Calculated properties

Within RPBE + transition-state theory with r²SCAN vibrations, Al3Ni (Pnma) (0.2 at.% excess Al) (remark: the same calculation in r2SCAN missed its lab check on diffusion in compounds; leaves out a mechanism that could be faster; a lower path may exist) is found to have an activation energy for net-transport (not tracer) diffusion of Al along the b axis at 300 °C of 2.01 eV, a log₁₀(Db / cm² s⁻¹) for net Al transport at 100 °C (non-tracer) of -28.1, a log₁₀(Db / cm² s⁻¹) for net Al transport at 300 °C (non-tracer) of -18.9 and a log₁₀(Db / cm² s⁻¹) for net Al transport at 400 °C (non-tracer) of -16.2.
one additional Mg atom in an amorphous SiOₓ network with x = 1.5 (Fermi level at mid-gap) was studied in r²SCAN+rVV10 on r²SCAN geometries (remark: not checked against measurements; the glass is a bond-switching model; no lower charge was tried), where its most stable charge state equals 0.00 e.